Calculated properties

Compound & Space group & Method & E$_{form}$ [eV atom⁻¹] \\
\hline
tetragonal Cs$_{2}$AuH$_{2}$ & I4/mmm, no. 139 & r²SCAN+rVV10 & -0.26 \\